First-principles data

When La4NiPdN4 (Cmmm) is calculated with PET-OMat-S (machine-learned potential), the modulus of rigidity (Hill average) is 45.95 GPa, the Hill-averaged Young's modulus is 120.5 GPa, the highest Gamma-point phonon wavenumber of the calculated cell is 556.1 cm-1, the ΔH<sub>mix</sub> relative to La<sub>2</sub>NiN<sub>2</sub> (I4/mmm) and La<sub>2</sub>PdN<sub>2</sub> (I4/mmm) is 9.562 meV atom⁻¹, the Poisson's ratio from the Hill-averaged bulk and shear moduli is 0.311 and the polycrystalline P-wave velocity is 4.779 km/s.
When a neutral H interstitial in Ba2FeBiO6 (I4/mmm) (30-atom cell) is calculated with r2SCAN+rVV10 (remark: not the ground state), the density of states N(E) averaged over approximately E<sub>F</sub> ± 0.4 eV is 0.134 states/eV per atom, the spin polarisation of the electronic states near the Fermi level is 48.35 %, the net μ<sub>spin</sub> per cell is 10.21 Bohr magnetons and the max. atomic spin moment m<sub>s</sub> is 3.230 Bohr magnetons.
When a substitutional Al impurity at the Zn site (Al<sub>Zn</sub>) in monoclinic As<sub>2</sub>Pd<sub>7</sub>Sb<sub>2</sub>Zn (C2/m, #12) (1 in every 4 substituted) is calculated with HSE06, the density of states N(E) averaged over approximately E<sub>F</sub> ± 0.4 eV is 0.324 states/eV per atom.
When the (110) surface of TaNi2Al (Fm-3m) (10.5 Å film) is calculated with PBEsol, the E<sub>surf</sub> is 2.27 J/m².
When a substitutional Ge impurity at the Si site (Ge<sub>Si</sub>) (site 2 of 5) in monoclinic tin silicide (SnSi<sub>4</sub>) (Cm, #8) (1 in every 24 substituted) is calculated with HSE06 (remark: doubtful: it includes the strain energy of another functional's geometry), the substitution energy E<sub>sub</sub> is 0.01 eV.
We ran PBEsol on cubic scandium zinc oxide (Sc<sub>2</sub>ZnO<sub>4</sub>) (Fd-3m, #227) and found that its modulus of rigidity (Hill average) is 76.96 GPa, its Hill-averaged Young's modulus is 199.3 GPa, its elastic tensor component C<sub>11</sub> is 241.6 GPa and its elastic tensor component C<sub>12</sub> is 122.0 GPa.
When a neutral F vacancy (V<sub>F</sub>) (site 3 of 3) in monoclinic copper zinc fluoride (CuZnF<sub>5</sub>) (C2/c, #15) (28-atom supercell, referenced to the pure elements) is calculated with PBEsol (remark: not the ground state), the E<sub>f</sub> is 1.40 eV.
When monoclinic sodium lithium lead sulfide (NaLiPb<sub>2</sub>S<sub>3</sub>) (Cm, #8) is calculated with PBEsol, the elastic-constant Debye temperature T<sub>D</sub> is 193.8 K.